First-principles data

Task: estimate the r²SCAN result for a neutral missing Pd atom in Ba2PdSe (R-3m) (28-atom cell, from the pure elements).
Answer: formation enthalpy 0.59 eV